Computed values

| formula | symmetry | case | functional | result |
|---|---|---|---|---|
| Y₃RhPd₂In₂Sn | Cm | - | DFT-HSE06 | density of states within about 0.4 eV of the Fermi level 0.518 states/eV per atom |
| ScRu₂As₂ | Fmmm | - | rSCAN | density of states within about 0.4 eV of the Fermi level 0.415 states/eV per atom |
| BaCa₂LaNi | P4/mmm | - | BLYP | density of states within about 0.4 eV of the Fermi level 1.000 states/eV per atom |
| SrRuRhP2 | I-4m2 | - | SOGGA | density of states within about 0.4 eV of the Fermi level 0.354 states/eV per atom |
| Cr₃Ge | Pm3̄n | copper substitutional on germanium, 1 in 8 | DFT (LDA) | density of states within about 0.4 eV of the Fermi level 0.732 states/eV per atom |
| V₂MnMo | P4/mmm | - | DFT-PBEsol | density of states within about 0.4 eV of the Fermi level 0.625 states/eV per atom; energy of mixing from VMo and VMn in the Pm-3m structure 54.68 meV/atom |
| Cu3SiTe4 | I-42m | - | PBEsol+D3(BJ) | density of states within about 0.4 eV of the Fermi level 0.438 states/eV per atom |
| Pt₂Au₂Cu₃ | P1̄ | neutral platinum-on-copper antisite (next to 4 Au, 6 Cu and 2 Pt), 28-atom cell | DFT-HSE06 | density of states within about 0.4 eV of the Fermi level 0.294 states/eV per atom |
| CaCu₂P₂ | I4/mmm | arsenic substitutional on phosphorus, 1 in 18 | DFT-r2SCAN | density of states within about 0.4 eV of the Fermi level 0.247 states/eV per atom |
| CoAuSn₂ | P3̄m1 | copper substitutional on gold, 25% Cu | HSEsol | density of states within about 0.4 eV of the Fermi level 0.399 states/eV per atom |
| AsS | C2/m | - | vdW-DF2 | density of states within about 0.4 eV of the Fermi level 0.104 states/eV per atom |
| TaCuGe2 | P4/nmm | neutral B interstitial, 32-atom cell | BLYP | density of states within about 0.4 eV of the Fermi level 0.281 states/eV per atom |